Relaxed structures from a DFT study of Si on Al's site at the Al core of the 30° Shockley partial in AlSb (F-43m)

They can include metastable forms and reference structures, such as a clean host or a free molecule. Learned potentials proposed many of the starting structures, and made any amorphous part.

The defect in the dipole's cell (Al287Sb288Si, charge -1), relaxed in r2SCAN:
576
Lattice="23.3494 -21.4254 1.0394 22.1577 21.4254 -0.9375 0 0 17.4789" pbc="T T T"
Sb 13.61 10.243 -0.405
Al 16.15 11.125 -0.266
Al 31.299 11.157 -0.325
Sb 18.727 6.681 -0.218
Sb 26.308 6.677 -0.18
Al 21.254 7.564 -0.18
Al 28.82 7.57 -0.24
Sb 21.231 10.24 -0.191
Sb 28.794 10.238 -0.238
Al 23.756 11.131 -0.183
Sb 16.182 13.81 -0.237
Al 18.723 14.694 -0.154
Al 26.286 14.705 -0.171
Al 26.377 4.006 -0.126
Sb 23.764 13.806 -0.141
Sb 18.788 17.371 -0.061
Sb 26.321 17.378 -0.084
Al 16.518 0.435 0.028
Al 21.328 18.28 -0.028
Sb 14.046 -0.472 0.059
Al 29.273 -3.118 0.248
Al 14.11 -3.147 0.274
Sb 34.442 -3.912 0.408
Al 11.686 -6.812 0.503
Al 34.44 -6.626 0.522
Sb 11.673 -4.186 0.508
Sb 9.143 -7.618 0.654
Al 6.678 -3.125 0.799
Al 36.984 -3.08 0.925
Sb 6.76 -0.442 1.011
Al 4.293 0.465 1.061
Sb 44.863 -0.463 1.181
Al 42.379 0.456 1.239
Sb 4.611 3.134 1.331
Sb 37.152 -0.382 1.447
Al 7.189 3.989 1.417
Sb 7.241 6.678 1.503
Al 37.596 4.061 1.631
Sb 37.61 6.723 1.665
Al 9.793 7.537 1.692
Sb 12.428 3.053 1.815
Sb 35.059 3.228 1.844
Al 32.581 7.627 1.802
Sb 32.571 10.282 1.833
Al 12.343 11.162 1.755
Al 14.951 3.985 1.941
Sb 14.906 6.671 1.86
Sb 30.088 6.692 1.939
Sb 17.428 10.243 1.932
Al 30.137 4.023 1.998
Sb 22.525 6.675 2.013
Al 17.439 7.562 1.953
Al 25.043 7.565 2.005
Sb 25.014 10.236 1.998
Al 19.961 11.128 1.992
Al 27.532 11.127 1.956
Sb 19.98 13.807 2.033
Sb 27.528 13.794 1.998
Sb 32.797 -0.403 2.132
Sb 20.075 3.114 2.057
Sb 27.643 3.113 2.064
Al 22.591 4.002 2.073
Al 22.51 14.701 2.054
Sb 22.562 17.376 2.148
Al 25.09 18.287 2.125
Sb 10.367 -0.656 2.172
Sb 25.307 -0.458 2.213
Al 12.753 0.405 2.222
Al 20.244 0.444 2.219
Al 27.811 0.444 2.173
Sb 17.747 -0.452 2.25
Sb 20.398 -18.292 2.4
Al 22.924 -17.386 2.366
Sb 22.995 -14.71 2.446
Al 22.991 -6.689 2.446
Sb 22.931 -4.015 2.369
Al 17.87 -3.124 2.386
Al 25.449 -3.128 2.376
Al 17.97 -13.813 2.51
Al 25.527 -13.819 2.458
Sb 17.975 -11.142 2.533
Sb 25.553 -11.139 2.484
Al 20.494 -10.25 2.484
Al 28.088 -10.254 2.533
Sb 20.472 -7.578 2.462
Sb 28.085 -7.569 2.5
Al 15.423 -6.698 2.534
Sb 15.372 -4.029 2.465
Sb 30.583 -3.982 2.479
Al 33.123 -3.072 2.548
Al 30.62 -6.674 2.579
Si 35.061 0.744 2.638
Sb 33.165 -11.185 2.684
Al 12.942 -10.287 2.666
Sb 12.93 -7.635 2.692
Sb 35.716 -7.561 2.736
Al 10.403 -3.232 2.671
Al 7.883 -6.738 2.859
Sb 7.893 -4.084 2.94
Al 38.265 -6.706 2.975
Sb 38.323 -4.019 3.068
Al 40.892 -3.151 3.173
Sb 3.059 -0.455 3.238
Al 8.183 0.419 3.178
Al 0.574 0.458 3.303
Sb 41.145 -0.479 3.406
Al 38.675 0.425 3.546
Sb 8.489 3.078 3.6
Sb 38.82 3.113 3.77
Al 11.071 3.902 3.934
Sb 11.071 6.612 3.907
Al 36.37 7.623 3.866
Al 33.83 4.197 4.024
Sb 33.83 6.828 3.993
Al 13.605 7.545 4.021
Sb 13.611 10.245 3.966
Al 31.311 11.148 4.043
Al 28.825 7.581 4.131
Sb 28.797 10.248 4.131
Al 16.149 11.134 4.105
Sb 16.173 13.822 4.137
Sb 16.259 3.105 4.163
Sb 31.396 3.13 4.178
Al 18.784 3.999 4.223
Al 26.375 4.006 4.245
Sb 18.723 6.677 4.153
Sb 26.315 6.678 4.188
Al 21.25 7.563 4.191
Sb 21.23 10.239 4.179
Al 23.755 11.131 4.188
Sb 23.767 13.806 4.229
Al 18.716 14.697 4.221
Al 26.29 14.705 4.199
Al 31.505 0.446 4.336
Sb 23.869 3.111 4.268
Sb 18.772 17.375 4.325
Sb 26.335 17.379 4.284
Al 21.314 18.281 4.348
Sb 21.534 -0.452 4.405
Sb 29.024 -0.46 4.397
Al 16.449 0.435 4.413
Al 24.035 0.44 4.388
Sb 24.161 -18.289 4.545
Al 21.655 -3.123 4.542
Sb 13.954 -0.473 4.469
Al 19.167 -17.387 4.606
Al 26.707 -17.391 4.561
Sb 26.782 -14.711 4.645
Al 21.741 -13.817 4.639
Sb 24.264 -7.578 4.639
Al 19.207 -6.687 4.646
Sb 19.147 -4.016 4.572
Sb 26.734 -4.02 4.584
Al 14.099 -3.143 4.648
Al 29.257 -3.122 4.63
Sb 19.219 -14.713 4.678
Al 29.328 -13.835 4.716
Sb 21.755 -11.142 4.666
Sb 29.361 -11.146 4.731
Al 24.281 -10.253 4.665
Al 16.721 -10.246 4.727
Sb 16.697 -7.58 4.71
Al 26.792 -6.695 4.669
Sb 14.214 -11.152 4.828
Al 31.901 -10.261 4.845
Sb 31.916 -7.56 4.788
Sb 34.492 -3.921 4.787
Al 11.656 -6.724 4.876
Al 34.452 -6.633 4.889
Sb 11.617 -4.062 4.882
Sb 9.143 -7.617 5.023
Al 6.702 -3.143 5.165
Al 35.126 0.727 5.215
Al 37.069 -3.119 5.262
Sb 6.862 -0.463 5.335
Al 4.373 0.455 5.409
Sb 44.813 -0.461 5.574
Sb 37.41 -0.481 5.708
Al 42.32 0.45 5.65
Sb 4.626 3.129 5.695
Al 7.197 3.99 5.774
Sb 7.245 6.679 5.866
Al 37.612 4.098 5.961
Sb 37.632 6.751 6.027
Sb 35.119 3.235 6.111
Al 9.796 7.535 6.06
Al 12.342 11.163 6.127
Sb 12.407 3.05 6.187
Sb 14.901 6.663 6.233
Al 32.578 7.635 6.213
Sb 32.57 10.289 6.22
Al 14.941 3.974 6.315
Sb 30.084 6.698 6.31
Al 17.435 7.558 6.323
Sb 17.426 10.24 6.299
Al 27.532 11.126 6.329
Sb 32.969 -0.391 6.438
Sb 20.079 3.115 6.427
Sb 27.634 3.113 6.436
Al 22.595 4.002 6.445
Al 30.126 4.029 6.351
Sb 22.527 6.675 6.382
Al 25.045 7.564 6.374
Sb 25.014 10.235 6.368
Al 19.96 11.125 6.361
Sb 19.982 13.802 6.401
Sb 27.525 13.792 6.371
Al 22.511 14.7 6.422
Sb 22.566 17.375 6.513
Al 25.095 18.288 6.489
Sb 17.766 -0.454 6.59
Sb 25.28 -0.46 6.598
Al 12.642 0.401 6.634
Al 20.258 0.445 6.572
Al 27.774 0.443 6.574
Al 22.915 -17.389 6.742
Sb 22.927 -4.015 6.742
Al 17.873 -3.126 6.748
Al 25.445 -3.129 6.749
Sb 20.386 -18.296 6.78
Sb 22.989 -14.712 6.818
Al 25.521 -13.818 6.83
Sb 20.473 -7.573 6.834
Al 22.991 -6.687 6.817
Sb 15.376 -4.032 6.827
Sb 30.592 -3.986 6.842
Al 17.985 -13.794 6.876
Sb 17.982 -11.128 6.904
Sb 25.551 -11.139 6.853
Al 28.086 -10.255 6.905
Al 20.499 -10.243 6.855
Sb 28.085 -7.572 6.868
Al 15.427 -6.7 6.898
Al 30.62 -6.675 6.947
Al 33.124 -3.049 6.886
Al 12.941 -10.286 7.022
Sb 12.931 -7.635 7.024
Sb 33.166 -11.187 7.054
Sb 35.712 -7.561 7.114
Al 10.393 -3.236 7.133
Al 7.881 -6.743 7.232
Sb 7.883 -4.089 7.328
Al 38.258 -6.704 7.361
Sb 38.306 -4.02 7.474
Al 40.865 -3.135 7.558
Sb 10.419 -0.646 7.573
Sb 3.089 -0.454 7.574
Al 8.047 0.443 7.584
Al 0.605 0.457 7.646
Sb 41.026 -0.454 7.82
Al 38.528 0.489 7.969
Sb 8.465 3.09 7.975
Sb 38.778 3.157 8.141
Al 36.368 7.616 8.233
Al 11.061 3.894 8.311
Al 33.86 4.05 8.345
Sb 11.066 6.607 8.28
Sb 13.61 10.242 8.336
Sb 33.859 6.72 8.35
Al 13.6 7.542 8.391
Al 31.3 11.156 8.416
Sb 16.268 3.104 8.532
Sb 31.384 3.139 8.528
Sb 18.726 6.682 8.523
Al 28.821 7.571 8.506
Sb 28.794 10.239 8.503
Al 16.15 11.126 8.474
Sb 16.18 13.81 8.506
Al 31.611 0.482 8.602
Sb 23.869 3.109 8.642
Al 18.787 4.005 8.592
Al 26.376 4.006 8.62
Sb 26.309 6.676 8.56
Al 21.253 7.565 8.562
Sb 21.23 10.241 8.55
Al 23.755 11.131 8.558
Sb 23.762 13.807 8.601
Al 18.72 14.696 8.586
Al 26.285 14.705 8.571
Sb 29.106 -0.45 8.733
Sb 18.784 17.374 8.683
Sb 26.32 17.378 8.657
Al 21.323 18.282 8.713
Sb 14.046 -0.471 8.799
Sb 21.509 -0.453 8.783
Al 16.519 0.435 8.769
Al 24.011 0.438 8.769
Sb 24.169 -18.29 8.911
Al 26.713 -17.393 8.925
Sb 19.138 -4.015 8.944
Al 21.647 -3.124 8.914
Al 19.145 -17.387 8.98
Sb 19.214 -14.711 9.05
Sb 26.785 -14.713 9.01
Al 21.736 -13.818 9.01
Sb 21.757 -11.142 9.036
Al 24.282 -10.253 9.035
Sb 24.267 -7.576 9.008
Al 19.2 -6.686 9.017
Al 26.795 -6.692 9.037
Sb 26.742 -4.014 8.95
Al 14.111 -3.146 9.014
Al 29.268 -3.117 8.99
Al 29.331 -13.841 9.084
Sb 29.36 -11.152 9.1
Al 16.713 -10.249 9.098
Sb 16.688 -7.581 9.082
Sb 14.201 -11.149 9.198
Al 31.899 -10.262 9.214
Sb 31.911 -7.563 9.158
Al 11.687 -6.812 9.243
Sb 11.673 -4.186 9.247
Sb 34.464 -3.91 9.153
Al 34.442 -6.619 9.26
Sb 9.144 -7.618 9.394
Al 6.677 -3.126 9.541
Al 37.023 -3.069 9.653
Sb 6.758 -0.442 9.753
Al 4.29 0.464 9.803
Sb 44.855 -0.462 9.919
Al 42.367 0.452 9.979
Sb 37.19 -0.409 10.113
Sb 4.61 3.133 10.072
Al 7.188 3.988 10.157
Sb 7.24 6.678 10.243
Al 37.575 4.088 10.363
Sb 37.624 6.744 10.402
Al 9.792 7.536 10.431
Sb 35.07 3.258 10.544
Al 32.588 7.622 10.543
Al 12.341 11.165 10.495
Sb 12.428 3.053 10.555
Sb 14.906 6.671 10.601
Sb 32.573 10.278 10.572
Al 14.951 3.986 10.681
Al 30.151 4.012 10.741
Sb 30.094 6.684 10.677
Al 17.438 7.564 10.694
Al 25.045 7.563 10.747
Sb 17.426 10.246 10.674
Sb 25.015 10.235 10.739
Al 19.959 11.131 10.732
Al 27.533 11.127 10.698
Sb 27.529 13.794 10.738
Sb 32.741 -0.453 10.843
Sb 20.076 3.114 10.797
Sb 27.65 3.11 10.804
Al 22.593 4.001 10.815
Sb 22.526 6.674 10.753
Sb 19.976 13.809 10.775
Al 22.507 14.703 10.795
Sb 10.367 -0.657 10.916
Al 27.815 0.44 10.911
Sb 22.557 17.378 10.89
Al 25.086 18.288 10.866
Sb 17.751 -0.452 10.991
Sb 25.309 -0.457 10.951
Al 12.753 0.405 10.962
Al 20.248 0.444 10.96
Sb 20.39 -18.295 11.141
Al 22.916 -17.39 11.107
Sb 22.931 -4.014 11.108
Al 17.872 -3.124 11.126
Al 25.449 -3.128 11.114
Sb 22.991 -14.714 11.186
Al 17.977 -13.798 11.249
Al 25.522 -13.824 11.198
Sb 25.547 -11.146 11.223
Al 20.498 -10.245 11.223
Sb 20.474 -7.573 11.201
Sb 28.072 -7.584 11.238
Al 22.992 -6.687 11.185
Sb 15.373 -4.028 11.205
Sb 30.562 -4.013 11.215
Sb 17.981 -11.131 11.272
Al 28.081 -10.264 11.273
Al 15.424 -6.697 11.274
Al 30.603 -6.693 11.317
Al 33.084 -3.079 11.265
Al 35.05 0.719 11.343
Sb 33.164 -11.186 11.423
Al 12.942 -10.286 11.406
Sb 12.931 -7.634 11.432
Al 10.403 -3.233 11.411
Sb 35.713 -7.558 11.477
Al 7.885 -6.742 11.601
Al 38.261 -6.705 11.72
Sb 7.894 -4.086 11.68
Sb 38.319 -4.024 11.815
Al 40.883 -3.145 11.917
Al 8.183 0.419 11.918
Sb 3.049 -0.454 11.98
Al 0.561 0.456 12.046
Sb 41.134 -0.475 12.152
Al 38.646 0.403 12.253
Sb 8.489 3.078 12.34
Sb 38.797 3.102 12.494
Sb 11.071 6.613 12.646
Al 36.368 7.624 12.602
Al 11.071 3.902 12.673
Al 33.861 4.187 12.737
Sb 33.831 6.822 12.738
Sb 13.61 10.247 12.706
Al 13.604 7.547 12.761
Al 16.147 11.138 12.848
Al 31.317 11.138 12.786
Sb 16.259 3.105 12.903
Sb 31.423 3.111 12.909
Sb 18.724 6.676 12.892
Sb 26.32 6.675 12.928
Al 21.251 7.562 12.93
Al 28.832 7.577 12.868
Sb 21.231 10.239 12.917
Sb 28.8 10.244 12.871
Al 23.755 11.131 12.926
Sb 16.169 13.826 12.884
Al 26.29 14.705 12.938
Al 31.513 0.418 13.049
Sb 23.874 3.109 13.009
Al 18.784 3.999 12.963
Al 26.381 4.001 12.983
Sb 23.767 13.806 12.967
Al 18.712 14.701 12.964
Sb 26.334 17.38 13.023
Sb 21.541 -0.451 13.147
Sb 29.022 -0.461 13.142
Al 24.045 0.439 13.131
Sb 18.766 17.379 13.068
Al 21.308 18.283 13.091
Sb 13.955 -0.474 13.209
Al 16.451 0.435 13.152
Sb 24.156 -18.291 13.286
Al 19.142 -17.395 13.343
Al 26.703 -17.393 13.301
Sb 19.149 -4.015 13.312
Sb 26.729 -4.024 13.323
Al 21.657 -3.122 13.283
Sb 19.215 -14.718 13.416
Sb 26.78 -14.713 13.385
Al 21.736 -13.821 13.378
Sb 21.753 -11.145 13.405
Al 24.278 -10.256 13.404
Sb 16.698 -7.578 13.45
Sb 24.26 -7.581 13.379
Al 19.209 -6.685 13.386
Al 26.788 -6.699 13.408
Al 14.1 -3.143 13.388
Al 29.25 -3.124 13.362
Al 29.326 -13.837 13.456
Sb 29.359 -11.149 13.47
Al 16.721 -10.244 13.466
Sb 31.914 -7.563 13.525
Sb 34.477 -3.911 13.514
Sb 14.215 -11.151 13.568
Al 31.9 -10.263 13.585
Al 11.657 -6.727 13.616
Al 34.446 -6.62 13.625
Sb 11.618 -4.065 13.622
Sb 9.146 -7.625 13.765
Al 6.702 -3.143 13.904
Al 37.056 -3.105 14
Al 35.104 0.717 13.954
Sb 6.86 -0.463 14.073
Al 4.371 0.455 14.147
Sb 44.798 -0.459 14.322
Al 42.299 0.449 14.398
Sb 4.625 3.129 14.434
Sb 37.405 -0.476 14.458
Al 7.197 3.991 14.513
Sb 7.245 6.68 14.606
Al 37.6 4.093 14.689
Sb 37.632 6.747 14.762
Al 9.796 7.536 14.8
Sb 12.407 3.05 14.926
Sb 35.115 3.228 14.86
Al 12.341 11.167 14.866
Sb 14.901 6.663 14.971
Sb 30.089 6.691 15.049
Al 32.587 7.619 14.959
Sb 17.427 10.239 15.038
Sb 32.574 10.276 14.968
Al 14.941 3.974 15.054
Al 30.139 4.021 15.068
Sb 22.528 6.675 15.12
Al 17.435 7.557 15.062
Al 25.046 7.563 15.11
Sb 25.015 10.234 15.106
Al 19.961 11.125 15.1
Al 27.533 11.124 15.066
Sb 19.983 13.802 15.138
Sb 27.526 13.791 15.109
Sb 32.956 -0.394 15.192
Sb 20.08 3.115 15.165
Sb 27.643 3.111 15.176
Al 22.596 4.001 15.182
Al 22.512 14.699 15.161
Al 25.095 18.288 15.228
Sb 17.767 -0.455 15.33
Sb 25.292 -0.459 15.347
Al 20.26 0.444 15.311
Al 27.791 0.44 15.321
Sb 22.568 17.375 15.25
Al 12.644 0.401 15.373
Sb 20.376 -18.298 15.516
Al 22.907 -17.392 15.481
Sb 22.929 -4.015 15.483
Al 17.874 -3.126 15.488
Al 25.447 -3.129 15.489
Sb 22.986 -14.714 15.557
Al 17.983 -13.796 15.612
Al 25.518 -13.82 15.569
Sb 17.982 -11.129 15.643
Sb 25.548 -11.141 15.593
Al 28.084 -10.258 15.644
Al 20.499 -10.244 15.594
Sb 20.473 -7.573 15.575
Sb 28.081 -7.575 15.607
Al 15.427 -6.702 15.639
Al 22.991 -6.687 15.558
Sb 15.376 -4.033 15.568
Sb 30.583 -3.993 15.576
Al 33.107 -3.044 15.612
Al 30.615 -6.679 15.682
Sb 33.166 -11.185 15.794
Al 12.942 -10.29 15.762
Sb 12.932 -7.638 15.765
Sb 35.708 -7.554 15.849
Al 10.394 -3.238 15.871
Al 7.882 -6.744 15.97
Al 38.252 -6.692 16.107
Sb 7.883 -4.09 16.066
Sb 38.291 -4 16.221
Al 40.857 -3.133 16.302
Sb 10.418 -0.647 16.305
Sb 3.09 -0.453 16.313
Al 8.047 0.443 16.322
Al 0.605 0.458 16.384
Sb 41.005 -0.453 16.587
Al 38.5 0.499 16.702
Sb 8.466 3.09 16.713
Sb 38.776 3.159 16.874
Sb 11.066 6.607 17.019
Al 36.37 7.607 16.968
Al 11.062 3.894 17.05
Al 33.859 4.023 17.07
Sb 33.866 6.699 17.112
Al 13.6 7.542 17.13
Al 31.629 0.499 17.33
Sb 16.268 3.104 17.271
Sb 31.376 3.148 17.27
Al 18.787 4.004 17.33
Sb 23.869 3.109 17.38
Sb 21.509 -0.453 17.523
Sb 29.129 -0.449 17.495
Al 24.01 0.437 17.508
Sb 24.169 -18.29 17.648
Al 19.147 -17.388 17.721
Al 26.713 -17.392 17.663
Sb 26.785 -14.712 17.749
Sb 24.269 -7.575 17.749
Sb 19.138 -4.016 17.684
Sb 26.745 -4.012 17.692
Al 21.647 -3.125 17.654
Sb 19.211 -14.712 17.788
Al 21.735 -13.818 17.75
Al 29.331 -13.84 17.824
Sb 29.36 -11.151 17.839
Sb 21.756 -11.142 17.776
Al 16.712 -10.254 17.837
Al 24.282 -10.252 17.775
Sb 16.687 -7.585 17.822
Al 19.199 -6.688 17.757
Al 26.798 -6.69 17.777
Sb 14.201 -11.157 17.939
Sb 31.909 -7.561 17.896
Al 31.899 -10.261 17.954
